First-principles data

At the r2SCAN meta-GGA level, LiInSbS₄ in Imma, no. 74 shows a heat of formation of -0.70 eV atom⁻¹.

At the r2SCAN meta-GGA level, MgPd₂Au₃ in P-1, no. 2 shows a worst-axis ρ0λ of 14.3 ×10⁻¹⁶ Ω m².

In experiments on BaSeO3 (P21/m), the formation enthalpy is -1040.6 kJ/mol (single crystal, 298 K). At the r2SCAN meta-GGA level, BaSeO₃ in P2₁/m, no. 11 shows a heat of formation of -2.06 eV atom⁻¹.

According to r2SCAN meta-GGA, La₂NiRh₄Sn₃ in P-4m2, no. 115 has a saturation magnetization of 0.036 T and a spin polarization at the Fermi level of -17 %.

According to r2SCAN meta-GGA, Sc₃HfZr₄ in Pmn2₁, no. 31 has a g(EF) of 1.07 per eV per atom.

At the r2SCAN meta-GGA level, ScHfAu₄ in P4/mmm, no. 123 shows a shortest Au–Au distance of 2.87 Å, a Hf–Au nearest-neighbor distance of 2.89 Å and a Sc–Au nearest-neighbor distance of 2.89 Å.

According to r2SCAN meta-GGA, gamma-Ge3N4 in Fd-3m has a number of 4s electrons per germanium atom in filled states of 0.8, a Ge 4s-band center vs. VBM (occupied states) of -8.83 eV, a number of 4p electrons per germanium atom in filled states of 1.2, a Ge 4p-band center vs. VBM (occupied states) of -4.31 eV, a number of 2p electrons per nitrogen atom in filled states of 4.3 and a N 2p-band center vs. VBM (occupied states) of -3.24 eV.

At the HSE06 hybrid DFT level, Zn₂Co₃O₈ in P-1, no. 2 shows a max abs(m) in Co atomic spheres of 1.03 μ_B and a max abs(m) in O atomic spheres of 0.12 μ_B.

At the r2SCAN meta-GGA level, CuAl2-type Cr₂B shows an intensity reflection coefficient at 450 nm of 57 %, an intensity reflection coefficient at 550 nm of 57 %, an intensity reflection coefficient at 633 nm of 63 % and an intensity reflection coefficient at 650 nm of 64 %.

According to r2SCAN+rVV10, Ce₃TcI₃ in P2₁/m, no. 11 has a net spin moment of 0.47 Bohr magnetons per atom.

According to r2SCAN meta-GGA, ordered W₀.₇₅Mo₀.₂₅ in P2/m, no. 10 has a partial DOS of W 5d states at EF per eV and W atom of 0.34 and a partial DOS of Mo 4d states at EF per eV and Mo atom of 0.41.

At the r2SCAN meta-GGA level, CrV2Te4 in Cm shows a shear modulus of elasticity of 34.6 GPa, an E-modulus of 86.1 GPa, a Poisson's ratio (μ) of 0.25, a crystal density of 6.35 g cm⁻³, an inverse volume compressibility of 55.8 GPa and a universal anisotropy of 0.32.

According to r2SCAN+rVV10, AgSc₂InTe₄ in Cmcm, no. 63 has an Ag–Te nearest-neighbor distance of 2.73 Å, a Sc–Te nearest-neighbor distance of 2.95 Å and an In–Te nearest-neighbor distance of 3.24 Å.

According to r2SCAN+rVV10, K₄Na₂AsP in P-6m2, no. 187 has a mean Bader basin volume V_Bader of K of 24.4 Å^3, a mean Bader basin volume V_Bader of Na of 13.3 Å^3, a mean Bader basin volume V_Bader of As of 62.0 Å^3 and a mean Bader basin volume V_Bader of P of 59.3 Å^3.

At the HSE06 hybrid DFT level, Tl₂CrPuS₄ in P2/m, no. 10 shows a calculated smallest direct gap of 0.60 eV.

At the r2SCAN+U level, NiPt3O6 in Cmmm shows a mean Bader basin volume V_Bader of Ni of 9.7 Å^3, a mean Bader basin volume V_Bader of Pt of 14.2 Å^3 and a mean Bader basin volume V_Bader of O of 9.9 Å^3.

At the r2SCAN meta-GGA level, CaZr₂F₁₁ in Ibam, no. 72 shows a Zr NQCC (absolute value) of 35.0 MHz and a maximum zirconium nuclear quadrupole resonance (NQR) frequency of 9.82 MHz.

According to r2SCAN meta-GGA, TlInF4 in C2/c has a heat of formation of -2.56 eV atom⁻¹.

At the r2SCAN meta-GGA level, Hf₂TiSi₂ in P4/mbm, no. 127 shows a Ti-projected spin moment magnitude from a calculation with spin-orbit coupling of 0.64 μ_B.

At the r2SCAN shifted to the HSE06 gap level, SrAl₂As₂ in P6₃/mmc, no. 194 shows a RI at 589 nm (polarization ⊥ c) of 3.59 and a real part of the refractive index for E ∥ c at 589 nm of 3.89.

According to r2SCAN meta-GGA, BaPt₂InSn in P2₁/m, no. 11 has a heat of formation of -0.85 eV atom⁻¹.

At the HSE06 hybrid DFT level, GaCrS₃ in Pnma, no. 62 shows a calculated smallest direct gap of 2.92 eV.

According to r2SCAN meta-GGA, KNa₂PbF₈ in P2/m, no. 10 has an electron DOS effective mass of 20 mₑ, a NC (300 K) of 2.3e+21 cm^-3, an energy separation to the next conduction band of the same spin of 1.74 eV, a mdh* of 24 mₑ, a Nv at 300 K of 2.9e+21 cm^-3 and a separation of the two highest valence bands in the VBM spin channel of 0.16 eV.

At the r2SCAN meta-GGA level, Mn₃S₄ in Fd-3m, no. 227 shows an ε″ (interband, 3 eV) of 8.6 and an ε″ (interband, 5 eV) of 6.4.